formula & space group & case & method & length of the most stretched C–C bond at 27.5% tensile strain [Å] & length of the most stretched C–C bond at 30% tensile strain [Å] & length of the most stretched C–C bond at 32.5% tensile strain [Å] & length of the most stretched C–C bond at 35% tensile strain [Å] & length of the most stretched C–C bond at 37.5% tensile strain [Å] & length of the most stretched C–C bond at 40% tensile strain [Å] \\
\hline
C & #227 & uniaxial tension along [100] superimposed on a constant hydrostatic tensile stress of 2 GPa, other stress components relaxed, stress and strain relative to the hydrostatic state & DFT-r2SCAN & 1.708 & 1.726 & 1.746 & 1.766 & 1.786 & 1.807 \\